{"compound": "slab model of the tetragonal Hf0.5Zr0.5O2 (101) surface (P42/nmc, free-standing, 5 cation layers)", "system": "clean film at a biaxial strain of -1.5%, Hf planes alternating with Zr planes, indexed to a 3.6 × 3.6 × 5.2 Å bulk cell", "method": "r2SCAN+rVV10", "remark": "not checked against measurements", "layer-resolved ECoN, cation layer 1 from the positive (P+) polar surface": 6.4, "layer-resolved ECoN, cation layer 2 from the positive (P+) polar surface": 7.2, "layer-resolved ECoN, cation layer 3 from the positive (P+) polar surface": 7.1, "layer-resolved ECoN, cation layer 4 from the positive (P+) polar surface": 7.2, "layer-resolved ECoN, cation layer 5 from the positive (P+) polar surface": 6.4}
{"compound": "Zr_Mo with an adjacent Te vacancy in freestanding single-layer 2H-MoTe2", "method": "r2SCAN+rVV10", "remark": "not checked against measurements", "formation energy when neutral (from hcp Zr, bcc Mo and solid Te) [eV]": 1.20}
{"compound": "ZrSi2", "space_group": "Cmcm", "system": "phosphorus substituting for silicon (P_Si), 4c silicon site, first neighbor another silicon atom 2.39 Å away", "method": "PBEsol + defect scattering theory", "remark": "not checked against measurements", "average residual resistivity per at.% over crystal directions, dilute limit [μΩ cm per at.%]": 3.19}
{"compound": "SiHI3 adspecies on the Si termination of NiSi2(111)", "method": "r2SCAN+rVV10//rev-vdW-DF2", "remark": "the same calculation in rev-vdW-DF2 missed its lab check on binding energies", "adsorption free energy in the harmonic approximation at 200 °C and 10 Pa [eV]": 0.66, "adsorption free energy in the harmonic approximation at 300 °C and 10 Pa [eV]": 0.93, "adsorption free energy in the harmonic approximation at 400 °C and 10 Pa [eV]": 1.20}
{"compound": "m-HfO2(010) with TiN(001) top and bottom electrodes and 3.7 additional O atoms per nm²", "system": "N atom (bonded to 1 H at 1.04 Å and 3 Ti at 2.15 to 2.29 Å; bonded to the added H; 2.1 Å into the electrode from the electrode's outer plane) at interstitial H (2.7 Å into the electrode from the electrode's outer plane) in a stack", "method": "LAK ΔSCF on r2SCAN geometries", "remark": "atoms' shifts narrowly missed their lab check; one small model of the interface", "nitrogen 1s photoelectron binding energy Eb below the Fermi level, calibrated to one experimental reference line [eV]": 397.76, "ΔEB(N 1s) relative to the electrode-interior average without the defect [eV]": 0.66}
{"compound": "amorphous In-Ga-O with In:Ga = 3:1", "system": "Ga atom (neighbours O at 1.81, 1.84 and 1.85 Å; H at 1.58 Å; nearest metal In at 3.01 Å; 1.58 Å from the defect) at an O vacancy holding two H (charge +2; as one H on metal and a hydroxyl; the missing O was bonded to 1 In and 2 Ga; nearest metals Ga at 1.7 Å, Ga at 2.2 Å, In at 2.4 Å, In at 3.2 Å and Ga at 3.4 Å)", "method": "HSE06 ΔSCF on r2SCAN geometries", "remark": "not checked against measurements; a learned potential made the glass; includes a lasting rearrangement of the glass; without the cell's charged background, about 0.2 eV higher per unit of positive charge", "Ga 2p core-level binding energy shift relative to the Ga average in the defect-free film [eV]": 0.21}
{"compound": "isolated Cu adatom at an Ta-alloyed A-type step edge on Cu(111) (Ta in alternate edge sites)", "method": "r2SCAN+rVV10", "remark": "the added element's arrangement is assumed", "step attachment energy at the ascending step edge, relative to the terrace (negative if bound to the step) [eV]": -0.946}
{"compound": "CH3NC(CH3)(O)NCH3 adsorbate on Ru(0001)", "method": "rev-vdW-DF2", "minimum bond length from adsorbed-species nitrogen to surface ruthenium [angstrom]": 2.09, "minimum bond length from adsorbed-species oxygen to surface ruthenium [angstrom]": 1.99, "longest C-N bond length in the adsorbate [angstrom]": 1.55, "d_C–C of the adsorbed species [angstrom]": 1.52, "d_C–O of the adsorbed species [angstrom]": 1.35}
{"compound": "Ru2Si", "space_group": "Pnma", "system": "random substitution of silicon by ruthenium, concentration 19% on the silicon sublattice, 6.2 per 100 sites overall", "method": "PBEsol", "root-mean-square displacement of atoms from their ideal lattice positions [angstrom]": 0.10, "largest principal strain against the perfect crystal at equal volume (in any cell, uncertain by up to 2 points) [%]": 1.1}
{"compound": "hydrogenated amorphous silicon, with 10% H (modelled as H12Si108)", "system": "reaction Si-Si + NH3 → Si-NH2 + H-Si of one molecule with one Si-Si bond, at one 2.36 Å bond picked as typical, with the attacked Si bonded to 4 Si, and the leaving Si to 4 Si at angles of 88°, 102° and 111° to the bond", "method": "PBE0-D3(BJ) on r2SCAN+rVV10 geometries", "remark": "barely checked against measurements; a learned potential made the glass; other bonds change too; some cells of the glass have a lower form; probably about 0.2 eV too low, to judge by coupled cluster on molecules; a higher saddle may lie on the way", "transition-state energy relative to the gas-phase molecule and pristine glass [eV]": 3.23}
{"compound": "amorphous-state HfF4", "system": "reaction Hf* + 4 F* + 2 HCOOH(g) → Hf vacancy + HfF2(HCOO)2(g) + 2 HF(g) at a top Hf atom (originally bonded to 6 F), 1.39 nm^2 surface supercell", "method": "r2SCAN+rVV10", "remark": "this method missed its lab check on which materials etch; one site of one small amorphous model", "overall reaction energy per removed atom [eV]": 3.28}
{"compound": "low quartz (SiO2)", "system": "technetium substituting for silicon (Tc_Si), charge +2, spin 1/2, about C2 symmetry, nucleus: Tc with 4 O at 1.74 to 1.75 Å, part of the defect and with the most spin", "method": "r2SCAN on HSE06 geometries", "net unpaired spin inside the atomic Voronoi polyhedron [electrons]": 0.652}
{"compound": "AlN(0001) with θ(NH2) = 0.75 and θ(NH3) = 0.25 per top-layer Al atom", "system": "reaction N-H* + HfCpCl3 → N-Hf(C5H5)Cl2* + HCl (HfCpCl3 = trichloro(cyclopentadienyl)hafnium), simulation cell cross-section 1.00 nm²", "method": "r2SCAN+rVV10", "remark": "not checked against measurements; the adsorbed by-product has given its proton to another atom; the polar slab has an unscreened field", "energy of the adsorbed products relative to the separated reactants [eV]": 0.00, "E_des of the gaseous product [eV]": 0.12}
{"compound": "O/TiN(111) (1 ML in bulk-continuation N sites, 1/3 of the O present as OH)", "system": "surface Ti atom (bonded to 3 O, and to 2 O of the adsorbate; 0.9 Å above the adsorbate-free surface's top heavy atom) beside reacted H2O2 (split into 2 × OH (on Ti)), adsorbed at an areal density of 1.08/nm²", "method": "RPBE ΔSCF on r2SCAN+rVV10 geometries", "remark": "its lab check passed, but had no case like this; an idealized termination; other products may be lower", "ΔEB(Ti 2p3/2) relative to the substrate line [eV]": 1.34}
{"compound": "gaseous CFBrI", "system": "name: bromofluoroiodomethyl radical", "method": "r2SCAN-D4//ωB97X-D3(BJ)", "adiabatic ionization potential [eV]": 7.84}
{"compound": "a 4-atom Pd cluster on bare monoclinic HfO2(-111)", "system": "lowest form found, unreacted with the surface", "method": "rev-vdW-DF2", "remark": "the same calculation in r2SCAN+rVV10 missed its lab check", "per-atom dissociation energy of the supported cluster into isolated adatoms [eV]": 0.60, "detachment energy of one atom to an isolated adatom [eV]": 1.41, "per-atom energy with the bulk metal as zero [eV]": 1.38, "binding energy per atom relative to free atoms (positive = bound) [eV]": 2.65, "fragmentation energy into adsorbed clusters of 2 and 2 atoms [eV]": 1.81}
{"compound": "amorphous Al2O3 film surface with an areal OH density of 7.2/nm²", "system": "full inhibitor layer of (tert-butyl)(dimethylamino)dimethylsilane (bound by SiMe2(tBu)(NMe2) + H* → SiC6H15* + C2H7N), 1.11 nm² supercell, coverage of 1.8 molecules/nm²", "method": "r2SCAN+rVV10", "remark": "one patch of a glass that a learned potential made; the slab has a lower form; this layer may not form", "E_HOMO − E_vac of the slab [eV]": -6.03, "vacuum-referenced conduction band minimum (CBM) of the slab [eV]": -2.18}
{"compound": "glassy In2O3", "system": "O atom (bonded to 3 In at 2.08 to 2.20 Å), undefected host, quenched structure no. 3", "method": "HSE06 on r2SCAN geometries", "remark": "such values missed their lab check; a learned potential made the glass", "¹⁷O C_Q [MHz]": 5.95}
{"compound": "non-resonant production of the Ag⁺/S⁻ ion pair by electron impact on gaseous AgS", "method": "B2GP-PLYP-D3(BJ)//ωB97X-D3(BJ)", "remark": "not checked against measurements", "Eth (thermochemical, 0 K) [eV]": 7.77}
{"compound": "amorphous Si3N4 with 4.3 F and 4.3 NH per nm²", "system": "etch step (*N)2SiF2 + CF4(g) → (*N)SiF3 + *N(CF3) (CF4 breaking the Si-N back bond; once the site has reacted with 1 HF), at the Si that starts bonded to F at 1.58, F at 1.58, N at 1.72 and N at 1.74 Å, whose 1.72 Å bond breaks, 1.16 nm² cell", "method": "transition-state theory on rev-vdW-DF2//r2SCAN+rVV10", "remark": "r2SCAN+rVV10 missed its lab check on barriers; its edge-sharing tetrahedra may be unusually reactive; one patch of a glass that a learned potential made; one site of one small amorphous model; the surface is metastable, as it has a lower form", "log10 of the forward rate per vacant site (s⁻¹) from the gas at a reactant partial pressure of 1 Torr and 25 °C": -49.9, "log10 of the forward rate per vacant site (s⁻¹) from the gas at a reactant partial pressure of 1 Torr and 250 °C": -27.7, "log10 of the forward rate per vacant site (s⁻¹) from the gas at a reactant partial pressure of 1 Torr and 600 °C": -15.6, "log10 of the elementary-step rate constant in s⁻¹ from the adsorbed state at T = 25 °C": -43.9, "log10 of the elementary-step rate constant in s⁻¹ from the adsorbed state at T = 250 °C": -20.2, "log10 of the elementary-step rate constant in s⁻¹ from the adsorbed state at T = 600 °C": -7.5}
{"compound": "Ge-doped polar orthorhombic (Pca2_1) ZrO2 with Ge on 6.25% of the cation sites and uncompensated vacancies on 1.56% of the O sites", "system": "unstressed, one Zr30Ge2O63 special quasi-random structure, single-domain, long axis labelled 1, positive 3 along the polarization relative to the fluorite parent phase", "method": "r2SCAN", "remark": "not checked against measurements", "elastic stiffness C11 [GPa]": 309, "elastic stiffness C22 [GPa]": 358, "elastic stiffness C33 [GPa]": 352, "elastic stiffness C23 [GPa]": 119, "elastic stiffness C13 [GPa]": 89, "elastic stiffness C12 [GPa]": 118}
{"compound": "gas-phase ion-pair formation e⁻ + NHSiMe3 → SiMe3⁺ + NH⁻ + e⁻", "system": "parent molecule: trimethylsilylaminyl radical", "method": "PBE0-D3(BJ)//ωB97X-D3(BJ)", "remark": "not checked against measurements", "Eth (thermochemical, 0 K) [eV]": 9.83}
{"compound": "reaction MoF* → Mo* + F* on Mo(110) precovered with 10.7 F per nm²", "system": "cell cross-section 1.12 nm^2", "method": "RPBE//rev-vdW-DF2", "remark": "the layer rearranges into a higher form than its reference, and a lower one may exist; the layer has a lower arrangement that the search missed; the saddle has no imaginary mode on a rigid slab", "Ea from the adsorbed reactant [eV]": 0.71, "Ea,rev (from separately adsorbed products) [eV]": 0.44}
{"compound": "(111) face of bare gold", "system": "ordered monolayer of the thiol C12H10S (R-SH → RS* + ½ H2, R = biphenyl-4-yl), surface density 3.92 molecules per nm², 2 in each cell", "method": "r2SCAN+rVV10 on rev-vdW-DF2 geometries", "remark": "not checked against measurements; without the herringbone reconstruction", "work function of the bare surface [eV]": 5.30}
{"compound": "4H-SiC", "space_group": "P63mc", "system": "nickel substituting for silicon (Ni_Si), most stable geometry for each charge state", "method": "HSE06", "remark": "not checked against measurements", "lowest of the three principal elastic dipole components, charge -1, Fermi level pinned to the VBM (positive = lattice dilation) [eV]": 3.0, "intermediate principal double-force moment of the defect (elastic dipole, positive = expansive), charge -1, Fermi level at the top of the valence band [eV]": 3.0, "P_max(q = -1, EF = E_VBM), largest eigenvalue of the elastic dipole tensor (positive = expansion) [eV]": 7.4}
{"compound": "SiCl3CH3(a) → CH3(a) + SiCl3(a) on the nickel (111) surface", "method": "r2SCAN+rVV10//rev-vdW-DF2", "remark": "not checked against measurements", "reaction energy with each species adsorbed separately [eV]": -0.77}
{"compound": "non-resonant production of the S⁺/Br⁻ ion pair by electron impact on gaseous SBr", "method": "B2GP-PLYP-D3(BJ)//ωB97X-D3(BJ)", "remark": "not checked against measurements", "Eth (thermochemical, 0 K) [eV]": 9.43}
{"compound": "LuSi", "space_group": "Cmcm", "system": "Lu on Si's site paired with one Si vacancy", "method": "RPBE", "remark": "the same calculation in r2SCAN missed its lab check on diffusion in compounds; a lower path may exist", "migration barrier along b [eV]": 3.67, "activation energy for diffusion along b (formation + migration), stoichiometric crystal at 300 °C [eV]": 8.47}
{"compound": "amorphous In-Zn-O with In:Zn = 1:2", "system": "12 O atoms (those within 4 Å of the defect) at an O vacancy (charge 0; the missing O was bonded to 1 In and 3 Zn; nearest metals In at 1.3 Å, Zn at 1.7 Å, Zn at 2.4 Å, Zn at 2.6 Å and Zn at 3.5 Å)", "method": "r2SCAN", "remark": "not checked against measurements; a learned potential made the glass", "mean O 1s ΔBE (initial state, same atoms, defective minus defect-free) [eV]": 0.06}
{"compound": "CH-covered Mo/N-terminated β-Mo2N(001) surface", "system": "cell cross-section 1.08 nm^2", "method": "rev-vdW-DF2", "remark": "the surface itself rearranges", "work function at an adsorbate density of 6.5 nm⁻² [eV]": 3.89, "mean Bader partial charge summed over each adsorbate, at 6.5 adsorbates per square nanometer [e]": -0.94, "work function at an adsorbate density of 7.4 nm⁻² [eV]": 3.91, "mean Bader partial charge summed over each adsorbate, at 7.4 adsorbates per square nanometer [e]": -0.81, "work function at an adsorbate density of 11.1 nm⁻² [eV]": 4.02, "mean Bader partial charge summed over each adsorbate, at 11.1 adsorbates per square nanometer [e]": -0.54}
{"compound": "bare Ru(0001) versus methylated amorphous SiO2 (a model of SiOCH), with 2.8 Si-CH3 and 1.4 OH per nm²", "system": "initial uptake of bis(ethylcyclopentadienyl)ruthenium after the inhibitor C6H6 (100 Pa; a layer with a one-molecule gap in each cell wherever it stays), precursor at 10 Pa", "method": "transition-state theory on r2SCAN+rVV10 (no better than guessing on published processes)", "remark": "this method missed its lab check on sticking probabilities; first steps on ideal surfaces, not a film's selectivity; one patch of a glass that a learned potential made; the slab may have a lower form; this approach missed its lab check on selectivity; uptake on Ru(0001) is rough; uptake on SiOCH may be too high", "log10 of the ratio of the uptake rate on Ru(0001) to that on SiOCH at 250 °C": 14.4}
{"compound": "a free-standing (101) film of 12 cation layers cut from polar orthorhombic (Pca21) ZrO2", "system": "polar axis c, with 3 H2O taken up on each face and 1 × (H⁺ taken off on the positive face and H⁺ added on the negative face) per 37 Å² cell", "method": "r2SCAN+rVV10", "remark": "not checked against measurements", "⟨d(M–H2O)⟩ for H2O bound to 1 cation on the P− face [angstrom]": 2.39, "average net Bader charge of 1-fold cation-coordinated H2O at the negative polar surface [e]": 0.00}